Simulation summary

HSE06 run on ordered Hf0.5Zr0.5O2 (space group Pc, #7), H–Ti defect pair (H(i)–Ti(Hf)), ordered alloy, lowest-energy configuration for each charge state (remark: the supercell may bias an open shell's anisotropy; not checked against measurements) finished: transition level above the valence band top at a hydrostatic volume change of -1.5% (+1/0) = 3.426 eV, transition level above the valence band top at a hydrostatic volume change of +1.5% (+1/0) = 3.310 eV, transition level above the valence band top at -2% biaxial strain in the (001) plane (+1/0) = 3.455 eV, transition level above the valence band top at +2% biaxial strain in the (001) plane (+1/0) = 3.352 eV, transition level above the valence band top at -1% strain under uniaxial stress along [100] (+1/0) = 3.348 eV, transition level above the valence band top at +1% strain under uniaxial stress along [100] (+1/0) = 3.380 eV
HSE06 run on θ-Al2O3 (space group C2/m), interstitial H next to interstitial H, in its lowest form at each charge (remark: the pair may not be bound; not checked against measurements) finished: transition level above the valence band top at a hydrostatic volume change of -1.5% (+2/0) = 3.473 eV, transition level above the valence band top at a hydrostatic volume change of +1.5% (+2/0) = 3.462 eV, transition level above the valence band top at -2% biaxial strain in the (001) plane (+2/0) = 3.448 eV, transition level above the valence band top at +2% biaxial strain in the (001) plane (+2/0) = 3.485 eV, transition level above the valence band top at -1% strain under uniaxial stress along [100] (+2/0) = 3.471 eV, transition level above the valence band top at +1% strain under uniaxial stress along [100] (+2/0) = 3.464 eV
HSE06 run on diamond cubic Si (space group Fd-3m, #227), H–vacancy defect pair (H(i)–V(Si)), ground-state configuration in each charge state finished: transition level above the valence band top at a hydrostatic volume change of -1.5% (+1/0) = 0.133 eV, transition level above the valence band top at a hydrostatic volume change of +1.5% (+1/0) = 0.245 eV, transition level above the valence band top at +2% biaxial strain in the (001) plane in the most favourable orientation (+1/0) = 0.045 eV, transition level above the valence band top at +1% strain under uniaxial stress along [110] in the most favourable orientation (+1/0) = 0.178 eV
HSE06 run on 4H-SiC (space group P63mc), P on C's site next to P on Si's site, in its lowest form at each charge (remark: the pair may not be bound; not checked against measurements) finished: transition level above the valence band top at a hydrostatic volume change of -1.5% (+2/0) = 2.480 eV, transition level above the valence band top at a hydrostatic volume change of +1.5% (+2/0) = 2.445 eV, transition level above the valence band top at -2% biaxial strain in the (001) plane (+2/0) = 2.422 eV, transition level above the valence band top at +2% biaxial strain in the (001) plane (+2/0) = 2.301 eV, transition level above the valence band top at -1% strain under uniaxial stress along [100] in the most favourable orientation (+2/0) = 2.388 eV, transition level above the valence band top at +1% strain under uniaxial stress along [100] in the most favourable orientation (+2/0) = 2.407 eV
HSE06 run on wurtzite AlN (space group P6_3mc, #186), substitutional C on the Al site, ground-state configuration in each charge state (remark: a charge isn't stable at this strain; not checked against measurements) finished: transition level above the valence band top at a hydrostatic volume change of -1.5% (0/-1) = 4.035 eV, transition level above the valence band top at -2% biaxial strain in the (001) plane (0/-1) = 4.155 eV
HSE06 run on rock-salt MgO, Mg vacancy, ground-state configuration in each charge state (remark: the supercell may bias an open shell's anisotropy; not checked against measurements) finished: transition level above the valence band top at a hydrostatic volume change of -1.5% (0/-1) = 0.760 eV, transition level above the valence band top at a hydrostatic volume change of +1.5% (0/-1) = 0.743 eV, transition level above the valence band top at -2% biaxial strain in the (001) plane in the most favourable orientation (0/-1) = 0.732 eV, transition level above the valence band top at +2% biaxial strain in the (001) plane in the most favourable orientation (0/-1) = 0.727 eV, transition level above the valence band top at -1% strain under uniaxial stress along [110] in the most favourable orientation (0/-1) = 0.730 eV, transition level above the valence band top at +1% strain under uniaxial stress along [110] in the most favourable orientation (0/-1) = 0.709 eV
HSE06 run on C-type Sc2O3, interstitial H, ground-state configuration in each charge state (remark: not checked against measurements) finished: transition level above the valence band top at a hydrostatic volume change of -1.5% (+1/-1) = 3.804 eV, transition level above the valence band top at a hydrostatic volume change of +1.5% (+1/-1) = 3.785 eV, transition level above the valence band top at -2% biaxial strain in the (001) plane in the most favourable orientation (+1/-1) = 3.791 eV, transition level above the valence band top at +2% biaxial strain in the (001) plane in the most favourable orientation (+1/-1) = 3.716 eV, transition level above the valence band top at -1% strain under uniaxial stress along [110] in the most favourable orientation (+1/-1) = 3.789 eV, transition level above the valence band top at +1% strain under uniaxial stress along [110] in the most favourable orientation (+1/-1) = 3.778 eV
HSE06 run on HfSiO4 (space group I4_1/amd, #141), substitutional La on the Hf site, ground-state configuration in each charge state (remark: the supercell may bias an open shell's anisotropy; not checked against measurements) finished: transition level above the valence band top at a hydrostatic volume change of -1.5% (0/-1) = 0.505 eV, transition level above the valence band top at a hydrostatic volume change of +1.5% (0/-1) = 0.525 eV, transition level above the valence band top at -2% biaxial strain in the (001) plane (0/-1) = 0.594 eV, transition level above the valence band top at +2% biaxial strain in the (001) plane (0/-1) = 0.443 eV, transition level above the valence band top at -1% strain under uniaxial stress along [100] in the most favourable orientation (0/-1) = 0.546 eV, transition level above the valence band top at +1% strain under uniaxial stress along [100] in the most favourable orientation (0/-1) = 0.512 eV
HSE06 run on α-quartz SiO2 (space group P3221), C on Si's site next to F on O's site, in its lowest form at each charge (remark: the supercell may bias an open shell's anisotropy; its two charges lie on unlike sites or axes; not checked against measurements) finished: transition level above the valence band top at a hydrostatic volume change of -1.5% (+1/0) = 5.048 eV, transition level above the valence band top at a hydrostatic volume change of +1.5% (+1/0) = 4.940 eV, transition level above the valence band top at -2% biaxial strain in the (001) plane (+1/0) = 5.172 eV, transition level above the valence band top at +2% biaxial strain in the (001) plane (+1/0) = 4.809 eV, transition level above the valence band top at -1% strain under uniaxial stress along [100] in the most favourable orientation (+1/0) = 5.060 eV, transition level above the valence band top at +1% strain under uniaxial stress along [100] in the most favourable orientation (+1/0) = 4.951 eV
HSE06 run on C (space group Fd-3m, #227), N–B defect pair (N(C)–B(C)), ground-state configuration in each charge state finished: transition level above the valence band top at a hydrostatic volume change of -1.5% (0/-1) = 4.964 eV, transition level above the valence band top at a hydrostatic volume change of +1.5% (0/-1) = 4.783 eV, transition level above the valence band top at -2% biaxial strain in the (001) plane in the most favourable orientation (0/-1) = 4.876 eV, transition level above the valence band top at +2% biaxial strain in the (001) plane in the most favourable orientation (0/-1) = 4.369 eV, transition level above the valence band top at -1% strain under uniaxial stress along [110] in the most favourable orientation (0/-1) = 4.798 eV, transition level above the valence band top at +1% strain under uniaxial stress along [110] in the most favourable orientation (0/-1) = 4.670 eV
HSE06 run on cubic ZnS, sulfur divacancy (V(S)–V(S)), ground-state configuration in each charge state (remark: it may have changed its form; not checked against measurements) finished: transition level above the valence band top at a hydrostatic volume change of -1.5% (0/-2) = 2.889 eV, transition level above the valence band top at -2% biaxial strain in the (001) plane in the most favourable orientation (0/-2) = 2.783 eV, transition level above the valence band top at +2% biaxial strain in the (001) plane in the most favourable orientation (0/-2) = 2.828 eV, transition level above the valence band top at -1% strain under uniaxial stress along [110] in the most favourable orientation (0/-2) = 2.886 eV
HSE06 run on cubic BAs (space group F-43m), As on B's site, in its lowest form at each charge (remark: not checked against measurements) finished: transition level above the valence band top at a hydrostatic volume change of -1.5% (+2/+1) = 0.820 eV, transition level above the valence band top at a hydrostatic volume change of +1.5% (+2/+1) = 0.805 eV, transition level above the valence band top at -2% biaxial strain in the (001) plane (+2/+1) = 0.698 eV, transition level above the valence band top at +2% biaxial strain in the (001) plane (+2/+1) = 0.585 eV, transition level above the valence band top at -1% strain under uniaxial stress along [110] (+2/+1) = 0.737 eV, transition level above the valence band top at +1% strain under uniaxial stress along [110] (+2/+1) = 0.748 eV